When the v_O–Sr_Zr complex in monoclinic ZrO₂ (space group No. 14) (in its lowest form at each charge) is calculated with r²SCAN (remark: the supercell may bias an open shell's anisotropy; not checked against measurements), the minimum eigenvalue of the elastic dipole tensor P(q = -1), electron chemical potential at the VBM (positive for a defect that expands the host) is 4.9 eV, the elastic dipole tensor, middle principal component, q = -1, EF at VBM, positive if the defect expands the lattice is 10.3 eV and the highest principal component of the elastic dipole tensor, P_max (charge state -1, Fermi level at the valence band maximum, positive for expansion of the host) is 16.8 eV.
We ran r2SCAN molecular dynamics on one impact of a neutral 50 eV Ar atom on fluorinated monoclinic HfO2(-111), with 18.3 F per nm² (incident at 75° from the normal, on a line that passes 0.66 Å from F 1.8 Å above the top and 1.29 Å from F 1.0 Å above the top, slab at 0 K, depths below the host's highest atom, negative above it) (remark: one trajectory, not a mean) and found that its distance of the incident particle from the nearest target atom 99.2 fs into the simulation is 3.50 Å.
We ran r²SCAN on the Be_Si–As_Si complex in 4H-SiC (4H polytype, charge -1, on the Si site with 4 C at 1.89 to 1.90 Å) (remark: such values missed their lab check) and found that its Si 2p initial-state CLS (binding-energy scale, perfect-crystal reference) of one atom at a distance of 3.4 Å from the defect centre is -0.62 eV, its Si 2p ΔBE (initial state, defective minus perfect crystal, 4-atom average at 4.0 Å from the defect center) is -0.63 eV and its Si 2p initial-state CLS (binding-energy scale, perfect-crystal reference) of one atom at a distance of 4.5 Å from the defect centre is -0.63 eV.
We ran r²SCAN on the 11 O atoms (those within 4 Å of the defect) at an O vacancy (charge 0; the missing O was bonded to 1 Ga and 3 Zn; nearest metals Zn at 1.6 Å, Zn at 1.7 Å, Ga at 1.8 Å, Zn at 2.3 Å and Zn at 3.5 Å) in non-crystalline Ga-Zn oxide of metal composition Ga:Zn = 1:2 (remark: not checked against measurements; a learned potential made the glass) and found that its mean O 1s ΔBE (initial state, same atoms, defective minus defect-free) is -0.05 eV.
When the band of the torsion of OH bonded to Si (one mode per cell) at the reacting site before the step O-H* + O-MoOCl3* → (O)2MoOCl2* + HCl (earlier: MoOCl4 binds at O-H and loses Cl as HCl) on amorphous SiO₂ with 4.1 OH/nm² (1.5 nm² cell) is calculated with rev-vdW-DF2 (remark: such values missed their lab check in r2SCAN+rVV10; one small patch, and a learned potential made the glass; less sure, as it couples to atoms that were held), the harmonic frequency is 542 cm^-1.
We ran rev-vdW-DF2 on Si₃H₈(a) → SiH₃SiH₂SiH₂(a) + H(a) on Si-terminated NbSi₂(10-12) predosed to a coverage of 9.1 Cl atoms/nm² (1.53 nm² cell) (remark: this method missed its lab check on clean surfaces' barriers; the surface itself rearranges; the layer rearranges into a lower form than its reference; the layer rearranges into a higher form than its reference, and a lower one may exist; the layer has a lower arrangement that the search missed; the search may have missed a lower arrangement of the layer; may include a further rebuilding of the surface; the barrier may be far too high, as the top wasn't joined to the reactant; getting through the layer probably has a higher barrier; no saddle, as the path falls straight to the products; further bonds break past the saddle) and found that its maximum energy along the proposed path relative to the separately adsorbed products is 1.38 eV.
We ran RPBE ΔSCF on r2SCAN+rVV10 geometries on a C atom (in C11H10Co2O5; bonded to 3 H and C; one of 3 alike) of the adsorbed product of the step CCTBA → CO* + C11H10Co2O5* (CCTBA dissociates at its Co-C bond) on uncovered (111) face of aluminum (coverage 0.91 per nm²) (remark: its lab check passed, but had no case like this; the product may have lower forms) and found that its EB(C 1s) (EF = 0, calibrated to one experimental line) is 284.66 eV.
When boundary diffusion of S in hcp Ru along the (10-12)[1-210] symmetric tilt boundary is calculated with r²SCAN (remark: this method missed its lab check), the Q ∥ [1-210] (incl. any defect formation) is 1.65 eV, the Q ∥ [10-1-1] (incl. any defect formation) is 3.29 eV, the change in diffusion activation energy from bulk to boundary (direction of lowest activation energy) is -1.34 eV and the activation energy in the easiest direction minus the bulk value, plus the segregation energy is -2.80 eV.
We ran DD-PBE0 on HSE06 geometries on Ga on Al's site next to Mg on Al's site in theta-Al2O3 (space group C2/m) (charge 0, spin 1/2, on the Al site with 4 O at a mean 1.77 Å and the Al site with 6 O at a mean 1.93 Å, about C1 symmetry, nucleus: Al with 6 O at 1.87 to 1.97 Å, 1.97 Å from the atom with the most spin) (remark: HSE06, which gave the structure, may spread the hole too far) and found that its ²⁷Al quadrupolar coupling constant is 5.61 MHz and its site spin magnetisation (Voronoi-cell integration) is -0.006 electrons.
We ran PBEsol (partly with r2SCAN force constants) + T-matrix and Boltzmann transport on Si_In in InN (charge +1, no free-carrier scattering, 1e20 defects/cm³, 300 K, relaxation-time approximation) (remark: the same calculation in r2SCAN missed its lab check on dopants that give free carriers; the defect's scattering is probably a little low; the host's gap nearly or wholly closes in this functional) and found that its cut-off frequency below which phonon modes account for 50% of the lattice heat conduction is 1.6 THz and its phonon MFP at 50% thermal conductivity accumulation is 390 nm.
When calcium and hafnium co-doped zinc blende Al₀.₆₇Sc₀.₃₃N, 4.17 at.% Ca and 4.17 at.% Hf on the cation sublattice (stress-free, one quasi-random Al28Sc16Hf2Ca2N48 cell) is calculated with r²SCAN (remark: not checked against measurements), the E − Ewz is 123.2 meV per formula unit.
We ran PBEsol on HSE06 geometries on the v_O–Sc_Hf complex in ordered Hf₀.₅Zr₀.₅O₂ (space group No. 7) (polar orthorhombic phase, Hf and Zr in alternate (001) planes, charge 0, spin 1/2, on the O site with 2 Hf and 1 Zr at a mean 2.11 Å, about C1 symmetry, nucleus: O with 2 Zr at 2.05 to 2.16 Å and 1 Hf at 2.10 Å, 4.84 Å from the atom with the most spin) and found that its ¹⁷O Fermi contact term is -7.55 MHz, its electron–nuclear dipolar coupling constant T for ¹⁷O (A∥ = A_iso + 2T) is -2.65 MHz, its ¹⁷O NQCC is 1.10 MHz and its site spin magnetisation (Voronoi-cell integration) is 0.039 electrons.
We ran transition-state theory on PBEsol with r2SCAN+rVV10's prefactor on S_1 on Ta(110) (remark: the same calculation in r2SCAN+rVV10 missed its lab check on barriers) and found that its hopping rate per path in the easiest direction at 25 °C is 3.1 s⁻¹, its hopping rate per path in the easiest direction at 100 °C is 820 s⁻¹, its hopping rate per path in the easiest direction at 250 °C is 470000 s⁻¹ and its hopping rate per path in the easiest direction at 400 °C is 1.6e+07 s⁻¹.
When the reaction SiH3* → SiH2* + H* (further dissociation; following SiH3(NiPr2) → SiH3* + NiPr2*; the grafted Si is bonded to one O of the surface) on adsorbate-free anatase TiO₂(101) (1.16 nm² cell) is calculated with transition-state theory on RPBE//r2SCAN+rVV10 (remark: not checked against measurements), the log10 of the rate constant in s⁻¹ at 100 °C is 2.2, the log10 of the rate constant in s⁻¹ at 200 °C is 4.3, the log10 of the rate constant in s⁻¹ at 300 °C is 5.7 and the log10 of the rate constant in s⁻¹ at 400 °C is 6.7.
We ran LAK with a full core hole on r2SCAN geometries on an O atom (neighbours Zn at 1.97 Å (which has 4 O), Zn at 2.02 Å (4 O), Zn at 2.12 Å (5 O), In at 2.44 Å (6 O)) in non-crystalline In-Zn oxide of metal composition In:Zn = 1:2 (defect-free, quenched sample 3, 1 eV broadening, energy scale calibrated to ZnO's measured peak) (remark: not checked against measurements; a learned potential made the glass) and found that its X-ray absorption cross-section σ at O K-edge peak 1 of 3 is 1.03 Mb, its O K-edge XANES peak height (absolute cross section, 2nd of 3 peaks) is 0.64 Mb and its O K-edge absorption cross section at the 3rd of 3 peaks is 0.50 Mb.
When Cr on Al's site in wurtzite AlN (space group P63mc) (charge -1, spin 2, about C3v symmetry, nucleus: Al with 4 N at 1.83 to 1.91 Å, 3.12 Å from the atom with the most spin, mean of 6 alike) is calculated with HSE06, the ²⁷Al quadrupolar coupling constant is -5.06 MHz, the η is 0.36, the site spin magnetisation (Voronoi-cell integration) is 0.019 electrons, the net s-electron spin within the atom's projector augmented-wave sphere is 0.002 electrons, the PAW-sphere p spin population of the atom is 0.003 electrons and the atomic d spin population ρd (PAW sphere) is 0.003 electrons.
When a single Rh adatom at an A step (with a square microfacet) of Re(0001) is calculated with transition-state theory on PBEsol with r2SCAN+rVV10's prefactor (remark: the same calculation in r2SCAN+rVV10 missed its lab check on barriers; the prefactor is assumed, and may be tenfold off), the exchange rate per path for step descent at 25 °C is 0.23 s⁻¹, the exchange rate per path for step descent at 100 °C is 100 s⁻¹, the exchange rate per path for step descent at 250 °C is 100000 s⁻¹ and the exchange rate per path for step descent at 400 °C is 4.9e+06 s⁻¹.
When the v_B–O_N complex in h-BN (at the measured lattice, charge -1, spin 1/2, about C2v symmetry, nucleus: N with 2 B at 1.39 to 1.40 Å, with the most spin, mean of 2 alike) is calculated with HSE06, the PAW-sphere p spin population of the atom is 0.316 electrons.
When the reaction Si-O + H2S → Si-SH + H-O of one molecule with one Si-O bond in organosilicate glass (SiCOH) in porous form (methyl:Si = 2:3, cell formula Si₂₇C₁₈O₄₅H₅₄) (lowest found in a search over such bonds) is calculated with PBE0-D3(BJ) on r2SCAN+rVV10 geometries (remark: the same calculation in r2SCAN+rVV10 missed its lab check on reaction energies; the glass is a bond-switching model), the energy of the product minus that of the free molecule plus the empty glass is 0.08 eV.
We ran r2SCAN-D4//ωB97X-D3(BJ) on the gas-phase dissociative ionization e⁻ + Ti(NMe2)3(OSiH3) → Ti(NMe2)2(OSiH3) + NMe2⁺ (rearranged) + 2 e⁻ (remark: not checked against measurements) and found that its thermodynamic energy threshold E_thr at 0 K is 9.31 eV.
We ran r²SCAN on Pt hopping between interstitial positions in Mo₃Si (space group No. 223) (remark: not checked against measurements; a lower, disordered structure isn't counted) and found that its migration barrier in all three dimensions is 1.39 eV and its solution energy at the highest saddle point, relative to bulk Pt is 7.20 eV.
When gaseous SbCl3(OMe2) (name: trichloro(dimethyl ether)antimony) is calculated with binary-encounter-Bethe (BEB) theory on G0W0 levels//ωB97X-D3(BJ) (remark: not checked against measurements), the electron collisional ionisation rate coefficient in a Maxwellian plasma with kT_e = 2 eV is 4.9e-16 m³/s, the electron collisional ionisation rate coefficient in a Maxwellian plasma with kT_e = 3 eV is 4.4e-15 m³/s, the electron collisional ionisation rate coefficient in a Maxwellian plasma with kT_e = 5 eV is 3.1e-14 m³/s and the electron collisional ionisation rate coefficient in a Maxwellian plasma with kT_e = 10 eV is 1.6e-13 m³/s.
We ran transition-state theory on HSE06//r2SCAN+rVV10 with r2SCAN+rVV10's prefactor on a single Na adatom supported on a WSe₂ monolayer sheet (remark: the same calculation in r2SCAN+rVV10 missed its lab check on barriers; only a scale, as the barrier is under 3 kT) and found that its hopping rate per path in the easiest direction at 25 °C is 2.4e+11 s⁻¹, its hopping rate per path in the easiest direction at 100 °C is 3.9e+11 s⁻¹, its hopping rate per path in the easiest direction at 250 °C is 6.7e+11 s⁻¹ and its hopping rate per path in the easiest direction at 400 °C is 9.1e+11 s⁻¹.
We ran transition-state theory on HSE06//r2SCAN+rVV10 with r2SCAN+rVV10's prefactor on a single Ag adatom on uncoated MgO(100) (remark: the same calculation in r2SCAN+rVV10 missed its lab check on barriers; only a scale, as the barrier is under 3 kT) and found that its hopping rate per path in the easiest direction at 400 °C is 5.7e+10 s⁻¹.
When hexagonal Al₀.₇₅Sc₀.₂₅N (layered, basal planes fixed flat) with site occupancies of 4.17% Si (cation) and 4.17% C (anion) (stress-free, one quasi-random Al34Sc12Si2C2N46 cell) is calculated with HSE06 on r2SCAN+rVV10 geometries (remark: not checked against measurements), the valence band edge relative to the wurtzite VBM, with levels aligned at the anions is 0.92 eV and the conduction-band offset relative to the wurtzite phase, aligned at the anions is -0.31 eV.
When a Ga atom (bonded to 5 O at 1.89 to 2.13 Å) in amorphous In-Ga oxide (In:Ga = 1:2) (defect-free, quenched sample 5) is calculated with LAK on r2SCAN geometries (remark: such values missed their lab check; a learned potential made the glass), the ⁷¹Ga quadrupole coupling C_Q (eQV_zz/h) is -14.0 MHz.
When Na on Ga's site in β-Ga2O3 (space group C2/m) (octahedral Ga site, neutral, 1e20 defects/cm³, averaged over directions) is calculated with r2SCAN + T-matrix and Boltzmann transport (remark: this method missed its lab check; rough, as an atom is too loosely held to be harmonic), the lattice thermal conductivity at 300 K with defect scattering from the mass difference only is 18.1 W/m-K and the LTC at 300 K with the defect modelled solely by changes in interatomic force constants is 10.5 W/m-K.
We ran r²SCAN on an O atom (bonded to 1 Ga and 2 Zn; 2.85 Å from the defect) at interstitial H (charge -1; as H on metal; nearest metals Zn at 1.6 Å, Zn at 1.7 Å, Zn at 2.8 Å, Zn at 3.1 Å and Zn at 3.2 Å) in amorphous Ga-Zn oxide (Ga:Zn = 1:5) (remark: such values missed their lab check; a learned potential made the glass; usually not the lowest form at this charge; includes a lasting rearrangement of the glass) and found that its oxygen-17 quadrupolar coupling C_Q is 3.52 MHz and its quadrupole asymmetry parameter η is 0.84.
When the intermediate in the aqueous oxidation of the Si-Si bond of SiH-Si at a corner of a ten-atom cage cut from silicon and capped with H, as on a (111) face (a cluster model of silicon) by peracetic acid with HF (3 further explicit waters, etchant at 1 mol/L, its parts already together, multistep oxidation; at this point: adduct) is calculated with ωB97M-V/SMD//B3LYP-D4, the Wiberg bond order between the central Si and the leaving Si is 0.92, the IAO atomic charge at the Si centre is 0.35 e, the charge of the departing Si atom in the intrinsic atomic orbital basis is 0.20 e and the Si-O WBO (newly formed bond) is 0.33.
When Co(iPr-amd)2 adsorbed on Si-terminated CoSi2(111) precovered with 6.1 Co per nm² (1.49 nm² cell, iPr-amd: N,N'-diisopropylacetamidinate) is calculated with rev-vdW-DF2 (remark: this method missed its lab check on clean surfaces; the program warned about an electronic state), the chemisorption or physisorption energy (negative if bound) is -3.88 eV.
When vacancy-mediated In diffusion on the N sublattice in TiTaN₂ (space group No. 141) (an ordered alloy) is calculated with PBEsol on r2SCAN geometries (remark: not checked against measurements), the binding energy of the solute–vacancy pair (positive values mean binding) is 1.06 eV.
We ran PBEsol ΔSCF on r2SCAN+rVV10 geometries on an F atom (bonded to Ta) of intact adsorbed TaF5 on bare Mo(110) (coverage 0.89 per nm²) (remark: its lab check passed, but had no case like this; partly dissociated, with a bond stretched by over 18%) and found that its EB(F 1s) (EF = 0, calibrated to one experimental line) is 684.65 eV.